Calculated properties

hydroxylated α-cristobalite SiO2(101) (single silanols, 4.9 OH/nm²), Cl atom (in Cl2HOZr; bonded to Zr; one of 2 alike) of the adsorbed product of the step O-ZrCl3* + H2O → O-ZrCl2(OH)* + HCl (earlier: ZrCl4 binds at O-H and loses Cl as HCl), coverage 0.61 per nm² | HSE06 ΔSCF on r2SCAN+rVV10 geometries (remark: its lab check passed, but had no case like this; the product may have lower forms) | Cl 2p3/2 binding energy (referenced to the vacuum level of the adsorbate-free surface, calibrated to one measured line) 204.21 eV
clean Mo(110) surface, Cl atom (bonded to 3 Mo of the surface) of the adsorbed product of the step TaCl5 → TaCl4* + Cl*, coverage 0.89 per nm² | RPBE ΔSCF on r2SCAN+rVV10 geometries (remark: its lab check passed, but had no case like this; the product may have lower forms) | Cl 2p3/2 binding energy (referenced to the Fermi level, calibrated to one measured line) 199.33 eV
monoclinic HfO2(-111) hydroxylated to 2.3 bridged and 2.3 terminal OH groups/nm², Cl atom (in Cl3Hf; bonded to Hf, and to Hf of the surface; Cl-Hf 2.50 Å, Cl-surface Hf 2.69 Å) of the adsorbed product of the step O-H* + HfCl4 → O-HfCl3* + HCl, coverage 0.76 per nm² | HSE06 ΔSCF on r2SCAN+rVV10 geometries (remark: its lab check passed, but had no case like this; the product may have lower forms) | Cl 2p3/2 binding energy (referenced to the vacuum level of the adsorbate-free surface, calibrated to one measured line) 203.96 eV
O-covered Ir(111) (0.25 ML, fcc sites, 2×2), Cl atom (bonded to Si, and to Ir of the surface; one of 2 alike) of intact adsorbed SiHCl3, coverage 0.98 per nm² | r2SCAN ΔSCF on r2SCAN+rVV10 geometries (remark: its lab check passed, but had no case like this; partly dissociated, with a bond stretched by over 18%; at best metastable, as a reacted form is lower) | Cl 2p3/2 binding energy (referenced to the Fermi level, calibrated to one measured line) 198.03 eV
OH/H-terminated Si(100)-(2×1) (one of each per dimer, all OH on the same side of the dimer row), Cl atom (bonded to Hf; one of 4 alike) of intact adsorbed HfCl4, coverage 0.85 per nm² | r2SCAN ΔSCF on r2SCAN+rVV10 geometries (remark: its lab check passed, but had no case like this) | Cl 2p3/2 binding energy (referenced to the vacuum level of the adsorbate-free surface, calibrated to one measured line) 202.96 eV
gaseous trichloro(propyl)silane (Si(nPr)Cl3), Cl atom (bonded to Si; one of 3 alike), isolated molecule | PBEsol ΔSCF on r2SCAN+rVV10 geometries | Cl 2p3/2 binding energy (referenced to the vacuum level, calibrated to one measured line) 206.13 eV | Cl 2p3/2 core-level shift with respect to H-bound Cl in gaseous HCl -1.26 eV
clean Si-Co-Si trilayer-terminated CoSi2(111), Cl atom (bonded to Si and Co of the surface; one of 2 alike) of reacted SOCl2 (split into OS (on Co and Si) and 2 × Cl (on Co and Si)), coverage 0.91 per nm² | PBEsol ΔSCF on r2SCAN+rVV10 geometries (remark: its lab check passed, but had no case like this; other products may be lower) | Cl 2p3/2 binding energy (referenced to the Fermi level, calibrated to one measured line) 198.82 eV
clean Co(0001) surface, Cl atom (in Cl3MoO; bonded to Mo, and to Co of the surface; one of 2 alike) of the adsorbed product of the step MoOCl4 → MoOCl3* + Cl*, coverage 1.19 per nm² | PBEsol ΔSCF on r2SCAN+rVV10 geometries (remark: its lab check passed, but had no case like this; the product may have lower forms) | Cl 2p3/2 binding energy (referenced to the Fermi level, calibrated to one measured line) 198.57 eV
bare NiSi (010) substrate (Pnma axes, b < a, c), Cl atom (in Cl3Ti; bonded to Ti, and to Si of the surface; one of 2 alike) of reacted TiCl4 (split into Cl3Ti (on Ni and Si) and Cl (on Si)), coverage 0.89 per nm² | PBEsol ΔSCF on r2SCAN+rVV10 geometries (remark: its lab check passed, but had no case like this; the thin slab distorts; the surface is metastable, as it has a lower form; other products may be lower) | Cl 2p3/2 binding energy (referenced to the Fermi level, calibrated to one measured line) 198.95 eV
bare GaN (10-10) substrate, Cl atom (bonded to Ga of the surface) of reacted BCl3 (split into BCl2 (on N) and Cl (on Ga)), coverage 1.01 per nm² | r2SCAN ΔSCF on r2SCAN+rVV10 geometries (remark: its lab check passed, but had no case like this; other products may be lower) | Cl 2p3/2 binding energy (referenced to the vacuum level of the adsorbate-free surface, calibrated to one measured line) 202.88 eV
Mo(110)/a-SiO2/Mo(110) stack with 1.8 extra O atoms per nm², added Cl atom (bonded to 3 Mo at 2.44 to 2.62 Å; 2.0 Å into the amorphous SiO2 from the electrode's outer plane) at Cl on O's site (2.0 Å into the amorphous SiO2 from the electrode's outer plane) in a stack | LAK ΔSCF on r2SCAN geometries (remark: atoms' shifts narrowly missed their lab check; one small model of the interface; the stack has a lower, rebuilt form; includes a wider rearrangement of the stack; atoms move off their sites; the oxide's binding energies are probably too high) | Cl 2p3/2 binding energy relative to the Fermi level, calibrated to one measured line 198.92 eV
hydroxylated α-Al2O3(0001) (15.3 bridging OH/nm²), Cl atom (in BCl2; bonded to B; accepting an H bond from O; one of 2 alike) of the adsorbed product of the step O-H* + BCl3 → O-BCl2* + HCl, coverage 0.73 per nm² | PBEsol ΔSCF on r2SCAN+rVV10 geometries (remark: its lab check passed, but had no case like this; the product may have lower forms) | Cl 2p3/2 binding energy (referenced to the vacuum level of the adsorbate-free surface, calibrated to one measured line) 204.81 eV
bare W(110), Cl atom (bonded to 3 W of the surface) of the adsorbed product of the step SiH2Cl2 → SiH2Cl* + Cl*, coverage 0.88 per nm² | PBEsol ΔSCF on r2SCAN+rVV10 geometries (remark: its lab check passed, but had no case like this; the product may have lower forms) | Cl 2p3/2 binding energy (referenced to the Fermi level, calibrated to one measured line) 199.69 eV
gaseous bismuth trichloride (BiCl3), Cl atom (bonded to Bi; one of 3 alike), isolated molecule | r2SCAN ΔSCF on r2SCAN+rVV10 geometries (remark: its lab check passed, but lacked some of these elements) | Cl 2p3/2 binding energy (referenced to the vacuum level, calibrated to one measured line) 205.37 eV | Cl 2p3/2 core-level shift with respect to H-bound Cl in gaseous HCl -2.02 eV | ΔBE_initial(Cl 2p3/2) vs. Cl bonded to H in HCl(g) -0.30 eV | electronic relaxation part of the chlorine 2p3/2 XPS shift, referenced to Cl attached to H in HCl vapour -1.72 eV
hydroxylated (-111) surface of monoclinic ZrO2 with 4.5 bridging OH groups per nm², Cl atom (in Cl2HHfO; bonded to Hf) of the adsorbed product of the step O-HfCl3* + H2O → O-HfCl2(OH)* + HCl (earlier: HfCl4 binds at O-H and loses Cl as HCl), coverage 0.75 per nm² | r2SCAN ΔSCF on r2SCAN+rVV10 geometries (remark: its lab check passed, but had no case like this; the product may have lower forms) | Cl 2p3/2 binding energy (referenced to the vacuum level of the adsorbate-free surface, calibrated to one measured line) 203.11 eV
bare RuAl (110) substrate, Cl atom (bonded to Al and 2 Ru of the surface) of reacted BCl3 (split into BCl2 (on Ru) and Cl (on Al and Ru)), coverage 1.00 per nm² | r2SCAN ΔSCF on r2SCAN+rVV10 geometries (remark: its lab check passed, but had no case like this; other products may be lower) | Cl 2p3/2 binding energy (referenced to the Fermi level, calibrated to one measured line) 198.86 eV
(0001) face of ruthenium with 25% of its hcp hollows filled by oxygen in a 2×2 superstructure, Cl atom (in Cl4Mo; bonded to Mo) of reacted MoCl5 (split into Cl4Mo (on Ru) and Cl (on Ru)), coverage 0.99 per nm² | PBEsol ΔSCF on r2SCAN+rVV10 geometries (remark: its lab check passed, but had no case like this; other products may be lower) | Cl 2p3/2 binding energy (referenced to the Fermi level, calibrated to one measured line) 197.50 eV
β-Si3N4(0001) with 6.0 NH2 and 6.0 NH per nm², Cl atom (bonded to Si; one of 2 alike) of intact adsorbed SiCl2, coverage 0.67 per nm² | r2SCAN ΔSCF on r2SCAN+rVV10 geometries (remark: its lab check passed, but had no case like this; at best metastable, as a reacted form is lower) | Cl 2p3/2 binding energy (referenced to the vacuum level of the adsorbate-free surface, calibrated to one measured line) 202.67 eV
clean Al(111) surface, Cl atom (in Cl2MoO; bonded to Mo, and to Al of the surface) of the adsorbed product of the step MoO2Cl2 → MoOCl2* + O*, coverage 0.91 per nm² | r2SCAN ΔSCF on r2SCAN+rVV10 geometries (remark: its lab check passed, but had no case like this; the product may have lower forms) | Cl 2p3/2 binding energy (referenced to the Fermi level, calibrated to one measured line) 198.85 eV
clean Cu(111) surface, Cl atom (bonded to 3 Cu of the surface) of the adsorbed product of the step HfCl4 → HfCl3* + Cl*, coverage 1.14 per nm² | r2SCAN ΔSCF on r2SCAN+rVV10 geometries (remark: its lab check passed, but had no case like this; the product may have lower forms) | Cl 2p3/2 binding energy (referenced to the Fermi level, calibrated to one measured line) 198.31 eV
bare (111) slab of bixbyite-phase In2O3, Cl atom (in ClMoO2; bonded to Mo) of the adsorbed product of the step MoO2Cl2 → MoO2Cl* + Cl*, coverage 0.56 per nm² | r2SCAN ΔSCF on r2SCAN+rVV10 geometries (remark: its lab check passed, but had no case like this; the product may have lower forms) | Cl 2p3/2 binding energy (referenced to the vacuum level of the adsorbate-free surface, calibrated to one measured line) 205.21 eV
gaseous chlorine (Cl2), Cl atom (bonded to Cl; one of 2 alike), isolated molecule | RPBE ΔSCF on r2SCAN+rVV10 geometries | Cl 2p3/2 binding energy (referenced to the vacuum level, calibrated to one measured line) 207.84 eV | Cl 2p3/2 core-level shift with respect to H-bound Cl in gaseous HCl 0.45 eV
gaseous aluminium trichloride dimer (Al2Cl6), Cl atom (bonded to Al; one of 4 alike), isolated molecule | r2SCAN ΔSCF on r2SCAN+rVV10 geometries (remark: its lab check passed, but lacked some of these elements) | Cl 2p3/2 binding energy (referenced to the vacuum level, calibrated to one measured line) 206.16 eV | Cl 2p3/2 core-level shift with respect to H-bound Cl in gaseous HCl -1.23 eV | ΔBE_initial(Cl 2p3/2) vs. Cl bonded to H in HCl(g) -0.14 eV | electronic relaxation part of the chlorine 2p3/2 XPS shift, referenced to Cl attached to H in HCl vapour -1.09 eV
a-InGaZnO4 functionalized with OH at 6.9 groups/nm², Cl atom (bonded to Al; accepting an H bond from O; one of 2 alike) of intact adsorbed AlCl3, coverage 0.86 per nm² | PBEsol ΔSCF on r2SCAN+rVV10 geometries (remark: its lab check passed, but had no case like this; one small patch, and a learned potential made the glass; the surface is metastable, as it has a lower form; a bond of the surface opens) | Cl 2p3/2 binding energy (referenced to the vacuum level of the adsorbate-free surface, calibrated to one measured line) 203.90 eV